compound	space group	method	density of electronic states g(E) within roughly 0.2 eV on either side of the Fermi level [states/eV per atom]
Ti3Ru2Al	P4/mmm	r²SCAN+rVV10	0.635